Simulation summary

r2SCAN+D3(BJ)-ATM run on Zn3In2Ge3N8 (Pm), neutral N vacancy (site 6 of 8), 32-atom cell (remark: doubtful) finished: calculated widest band gap in the vicinity of the Fermi level = 0.962 eV